| crystal | symmetry | system | method | remark | result |
|---|---|---|---|---|---|
| In-Ga-O in the amorphous phase (In:Ga at. ratio 2:1) | - | O atom (of a hydroxyl; neighbours In at 2.17 Å (which has 6 O), In at 2.19 Å (6 O), In at 2.24 Å (6 O); H at 1.013 Å; 1.01 Å from the defect) at interstitial H (charge +1; as a hydroxyl; nearest metals In at 2.4 Å, In at 2.6 Å, In at 2.7 Å, In at 2.7 Å and Ga at 2.9 Å) | r²SCAN with half a core hole | such values missed their lab check; a learned potential made the glass | oxygen K-edge absorption threshold shift ΔE relative to the same atom in the absence of the defect 2.04 eV; O K-edge XAS spectral centroid relative to that of the same atom in the absence of the defect 1.49 eV |
| hydroxylated (-111) face of monoclinic-phase ZrO<sub>2</sub> bearing 4.5 bridging OH groups per square nanometer | - | surface Zr atom (bonded to 6 O, and to N of the adsorbate; 1.6 Å below the adsorbate-free surface's top heavy atom) beside intact adsorbed SiH2(NHtBu)2, areal coverage of 0.75 per square nanometer | r²SCAN on r²SCAN+rVV10 geometries | a bond of the surface opens | ground-state Bader charge of Zr 2.63 e; Bader charge on core-ionised Zr, counting the hole's positive charge 2.67 e |
| gaseous GeH(NMe2)2 | - | name: bis(dimethylamido)hydridogermanium | binary-encounter-Bethe (BEB) theory on G0W0 levels//ωB97X-D3(BJ) | not checked against measurements | electron impact energy at maximum σ<sub>ion</sub> 70 eV |
| CH<sub>3</sub>CH(CH<sub>3</sub>)OH* → CH<sub>3</sub>C(CH<sub>3</sub>)OH* + H* on Rh(111) with 2.5 Me-amd per nm² | - | 1.57 nm² cell, Me-amd: N,N'-dimethylacetamidinate | rev-vdW-DF2 | this method missed its lab check on clean surfaces' barriers; any barrier to entering the layer is left out | E<sub>a</sub>,app (from the gas-phase reactant) 0.25 eV |
| bare β-Ga2O3(010) | - | surface O atom (bonded to H and 2 Ga; level with the adsorbate-free surface's top heavy atom) beside reacted H2 (split into H (on Ga) and H (on O)), coverage 0.73 per nm² | PBEsol ΔSCF on r²SCAN+rVV10 geometries | its lab check passed, but had no case like this; the surface is metastable, as it has a lower form; other products may be lower | O 1s binding energy (referenced to the vacuum level of the adsorbate-free surface, calibrated to one measured line) 538.30 eV; O 1s CLS relative to the substrate component 1.87 eV |
| isolated Tc⁰–Re⁰ atom pair | - | lowest state found, referenced to the free atoms | scalar-relativistic r²SCAN | not checked against measurements | V(r = 0.35 Å) 10736.7 eV; V(r = 0.4 Å) 7352.7 eV; V(r = 0.45 Å) 5120.8 eV; V(r = 0.5 Å) 3606.9 eV; V(r = 0.6 Å) 1924.6 eV; V(r = 0.7 Å) 1099.1 eV |
| a Ga vacancy near the interface of Al2O3 on As-terminated In0.5Ga0.5As(001) | - | 2.4 Å into the In0.5Ga0.5As from interface 1, the upper As-terminated (001) face of In0.5Ga0.5As against Al2O3, at a site bonded to 4 As, Fermi level at the VBM of In0.5Ga0.5As, against α-Ga | r²SCAN | one site in one model; includes a wider rearrangement of the stack; not converged with the cell's size; not checked against measurements | formation energy, charge state -1 1.74 eV; formation energy, charge state -3 2.79 eV |
| gallium(III) arsenide | - | V<sub>Ga</sub>-B<sub>Ga</sub>, charge -1, spin 1, about Cs symmetry, nucleus: B with 4 As at 2.12 to 2.16 Å, part of the defect, 2.12 Å from the atom with the most spin | HSE06 | - | e²qQ/h for ¹¹B -0.31 MHz; EFG asymmetry (V<sub>xx</sub> − V<sub>yy</sub>)/V<sub>zz</sub> 0.08; Voronoi spin population of the atom 0.012 electrons; l = 0 projected spin population in the atom's PAW sphere -0.001 electrons |
| gas-phase dissociation SnH(OMe)3 → Sn(OMe)3 + H | - | - | CCSD(T)//ωB97X-D3(BJ) | not checked against measurements | dissociation energy at 0 K 3.05 eV |
| Ga-vacancy defect near the interface of a pseudomorphically strained Al<sub>0.5</sub>Ga<sub>0.5</sub>N epilayer on GaN(0001) | - | in GaN, 3.6 Å from interface 1 (GaN (0001), Ga face, against Al<sub>0.5</sub>Ga<sub>0.5</sub>N), 4 N neighbours | HISS | one site in one model; a broken-symmetry spin state; the same calculation in HSE06 missed its lab check | U_eff = E(q+1) + E(q−1) − 2E(q) at q = 0 0.55 eV |
| In-Ga-O in the amorphous phase (In:Ga at. ratio 1:5) | - | O atom (neighbours Ga at 1.89 Å (which has 4 O), Ga at 1.92 Å (4 O), In at 2.25 Å (5 O), In at 2.53 Å (5 O); 2.51 Å from the defect) at an O vacancy (charge +2; the missing O was bonded to 1 In and 3 Ga; nearest metals In at 2.0 Å, Ga at 2.2 Å, Ga at 2.4 Å, Ga at 2.8 Å and Ga at 3.3 Å), broadening of 1 eV, energy axis shifted so the ZnO peak matches experiment | LAK with a full core hole on r²SCAN geometries | not checked against measurements; a learned potential made the glass; includes a lasting rearrangement of the glass | O K-edge absorption cross section at the 1st of 3 peaks 1.25 Mb; O K-edge XANES peak height (absolute cross section, 2nd of 3 peaks) 0.76 Mb; O K-edge XAS peak height (absolute cross section, 3rd of 3 peaks) 0.65 Mb |
| aminated monoclinic HfO<sub>2</sub>(001) with 3.8 × 10¹⁴ cm⁻² bridging NH<sub>2</sub> and 3.8 × 10¹⁴ cm⁻² bridging OH | - | intact adsorbed PH3, areal coverage of 0.95 per square nanometer | r²SCAN on r²SCAN+rVV10 geometries | the surface is metastable, as it has a lower form | adsorbate-induced vacuum level shift relative to the adsorbate-free surface -0.37 eV |
| Br adatom on Br-precovered (7.9 per nm²), Si-terminated TaSi<sub>2</sub>(10-12) | - | supercell area of 1.53 nm² | RPBE//rev-vdW-DF2 | the same calculation in rev-vdW-DF2 missed its lab check on clean surfaces; the surface itself rearranges; the layer rearranges into a higher form than its reference, and a lower one may exist; an adsorbed state may be short-lived; the layer has a lower arrangement that the search missed; may include a further rebuilding of the surface | adsorption energy E<sub>ads</sub> (negative = bound) -0.75 eV; E<sub>ads</sub> − E<sub>ads</sub>(clean surface), positive if weaker 1.88 eV |
| amorphous In-Ga oxide (In:Ga = 3:1) | - | O atom (bonded to 3 In and 1 Ga; 3.00 Å from the defect) at an O vacancy with one H 3.6 Å away (charge -1; as H on metal; the missing O was bonded to 3 In and 1 Ga; the metals nearest to the vacant site are Ga at 1.3 Å, In at 1.7 Å, In at 2.6 Å, In at 2.6 Å and In at 3.7 Å) | HSE06 on r²SCAN geometries | such values missed their lab check; a learned potential made the glass; metals trap two of the electrons, and in HSE06 such forms are almost never as stable as charge +1 | ¹⁷O QCC (C_Q) 2.99 MHz |
| F- and NH-containing amorphous Si<sub>3</sub>N<sub>4</sub> after atomic rearrangement | - | one impact of a neutral 5 eV O atom, normal incidence at 0 K, aimed 0.1 Å off the highest Si, the path missing an F 0.6 Å above the top by 0.69 Å and an Si 0.8 Å below the top by 0.10 Å, z measured downward from the host's highest atom, negative above it | r²SCAN molecular dynamics | one trajectory, not a mean; a learned potential made the glass | projectile depth at 1.2 fs -3.41 Å; projectile depth at 9.3 fs -2.78 Å; projectile depth at 17.4 fs -2.17 Å; projectile depth at 29.9 fs -1.53 Å; projectile depth at 44.9 fs -1.03 Å; projectile depth at 56.9 fs -0.58 Å |
| N-Si2Ga dangling bond near the polar Al<sub>0.25</sub>Ga<sub>0.75</sub>N/Si<sub>3</sub>N<sub>4</sub> interfaces | - | 1.5 Å into the amorphous Si3N4 from interface 1, the metal face, (0001), of Al0.25Ga0.75N against Si3N4, total charge 0, reaction: N-H + H′2 → N-H′ + HH′ | HSE06 | one path at one site in one model; not checked against measurements | barrier for the forward reaction 1.50 eV; reverse reaction barrier 1.50 eV; ΔE<sub>rxn</sub> 0.00 eV |
| gaseous Si(SiCl3)Cl2 | - | name: dichloro(trichlorosilyl)silicon | binary-encounter-Bethe (BEB) theory on G0W0 levels//ωB97X-D3(BJ) | not checked against measurements | electron impact energy at maximum σ<sub>ion</sub> 66 eV |
| otherwise clean GaP(110) | - | reaction C2H5* → H* + C2H4(g) (β-hydride elimination; the group's β H atom goes to a surface P atom that is bonded to its site) at two bonded surface atoms (Ga-C2H5 and bare P), 1.25 nm² cell | r²SCAN+rVV10 | not checked against measurements | reaction energy with products at infinite separation 1.20 eV; pre-desorption reaction energy (to adsorbed products) 0.62 eV; desorption energy of the gaseous product 0.58 eV |
| Ir(Me-amd)(CO)<sub>2</sub>* → Ir(CH<sub>3</sub>NC(CH<sub>3</sub>)NCH<sub>2</sub>)(CO)<sub>2</sub>* + H* on Ir(111) with 5.0 C<sub>2</sub>H<sub>5</sub> nm⁻² preadsorbed | - | 1.61 nm² cell, Me-amd: N,N'-dimethylacetamidinate | rev-vdW-DF2 | this method missed its lab check on clean surfaces' barriers | activation barrier relative to the adsorbed reactant 0.95 eV; E<sub>a</sub>,app (from the gas-phase reactant) -0.37 eV; coverage-induced shift of the transition-state energy from its clean-surface value, both relative to the gas phase 2.55 eV |
| SiH2(NEt2)2 adsorbed on hydroxylated wurtzite ZnO(0001), with 5.6 bridging OH per nm² | - | molecular adsorbate, areal density 0.69 nm⁻² | ωB97M-V//r²SCAN+rVV10 | not checked against measurements; the slab has an unscreened polarization field; a bond of the surface opens | adsorption energy (negative if bound) -1.90 eV |
| HfZrO4 | Cmmm | Ce on Zr's site | DD-RSH-CAM | - | minimum Ce–O interatomic distance in charge state +1 2.11 Å; Ce off-site displacement, q = +1 0.24 Å; minimum Ce–O interatomic distance in charge state 0 2.20 Å; Ce off-site displacement, q = 0 0.00 Å; minimum Ce–O interatomic distance in charge state -1 2.29 Å; Ce off-site displacement, q = -1 0.00 Å |
| the third transition state in the aqueous cleavage of the Si-Si bond of Si(SiH3)F2-SiH3 (a cluster model of silicon) by HF2⁻ | - | 1 further explicit water, etchant at 1 mol/L, associative path; at this point: Si-F forms and 2 H transfers | ωB97M-V/SMD//B3LYP-D4 | - | net atomic charge of the silicon centre from intrinsic atomic orbitals 1.65 e; q<sub>IAO</sub>(leaving Si) -0.19 e; Si-F WBO (bond being formed) 0.12 |
| α-cristobalite SiO2(101) with 4.9 single silanols per nm² | - | band of the torsion of OH bonded to Hf (the lower in wavenumber of 2 such; one mode per cell) at the reacting site before the step O-Hf(C5H5)(OH)2* + H2O → O-Hf(OH)3* + CpH (earlier: HfCp(NMe2)3 binds at O-H and loses NMe2 as HNMe2, then H2O replaces the grafted group's NMe2 with OH, releasing HNMe2 (twice)), 1.6 nm² cell | rev-vdW-DF2 | such values missed their lab check in r2SCAN+rVV10; less sure, as it couples to atoms that were held | harmonic vibrational wavenumber ν̃ 456 1/cm |
| Al<sub>2</sub>O<sub>3</sub>-on-GaN heterostructure with (0001) substrate orientation | - | Ga atom (bonded to 4 N at 1.92 to 2.02 Å; 2.4 Å from the defect's centre; 3.5 Å into the GaN from the interface at the Ga face (0001) of GaN) at interstitial H (charge +1; 1.3 Å into the GaN from the interface at the Ga face (0001) of GaN) in a stack | PBEsol ΔSCF on HSE06 geometries | atoms' shifts narrowly missed their lab check; one small model of the interface; the glass has partly ordered | Ga 2p XPS peak shift towards higher binding energy from the mean peak position inside defect-free GaN 0.48 eV; Ga 2p core-level shift in the initial-state approximation, relative to the average for atoms inside the GaN in the absence of the defect 0.43 eV; Ga 2p core-level shift due to final-state screening, measured from the interior average of the GaN with the defect absent 0.05 eV |